First-principles data

Compound; Space group; Case; Method; Remark; Total magnetic moment per atom [μB/atom]
CaNi2O5; Pmmn; (100) surface, 8.9 Å film; DFT-PBEsol; doubtful: the cells may be in different spin or electronic states, so their differences needn't come from the stated change; 0.04
IrRhCoAl3(110) slab; P4mm; 8.3-Å-thick slab; DFT-PBEsol; -; 0.05
Cr2Rh5; -; (001) film, film thickness ca. 10 Å, Miller–Bravais indices {11-23} in the hexagonal parent, Ir substitution at the outermost Rh positions; DFT-PBEsol; -; 0.16
MnFe2Ni(100) slab; I4/mmm; 3.5-Å-thick slab; DFT-HSE06; -; 2.86
Ti3Ag3Au; Cmcm; -; DFT-PBEsol; -; 0.05
Fe3Ni4Ga; I4/mmm; -; DFT-PBEsol; -; 1.15
MnCu2Ni; P4/mmm; -; DFT-PBEsol; -; 1.15
Pd2Ni6N; -; (111) film, ~8 Å thick, indexed on the ordered crystal's axes, outermost Ni replaced by Cu; DFT-PBEsol; -; 0.10
Sc2MnGe2; P4/mbm; -; DFT-r2SCAN; not the ground state; 0.74
RbCaVCl6; P312; -; mBEEF; -; 0.22
TbTaO4; C2/c; -; DFT-HSE06; -; 1.00
MoNiB2; -; (001) film, about 13 Å thick (on the ordered crystal's own axes), with Co for the outermost Ni; vdW-DF; -; 0.00
TiFeSi(010) slab; Pnma; 9.7-Å-thick slab; DFT-PBEsol; -; 0.16
Pu2Ni2Sn; P4/mbm; -; DFT-PBEsol; not the ground state; 2.04
FeIr2Rh(100) slab; I-4m2; 3.8-Å-thick slab; DFT-r2SCAN; -; 1.02
Ca4FeMn2C5; C2/m; -; DFT-HSE06; -; 0.74
Fe2Co3; -; (0001) film, about 8 Å thick ({111} on the underlying cubic axes); optB88-vdW; -; 2.10
Ti3IrCo2; P-3m1; -; DFT-r2SCAN; -; 0.44
Mg2Sc3Ni2; Cmmm; -; DFT-PBEsol; -; 0.03
Co2NiGa3; P4/mmm; (110) surface, 3.9 Å film; DFT-HSE06; -; 0.56
ZrCrGe; P-62m; -; DFT-HSE06; -; 0.75
FeRh2Al8; Immm; -; r2SCAN+rVV10; not the ground state; 0.12
BaIrPdO6; P312; -; DFT-HSE06; -; 0.33
CrCo5; -; (100) film, t_film ≈ 7 Å, surface ∥ parent {110}_cubic, outermost Co → Mn; DFT-r2SCAN; doubtful; 1.59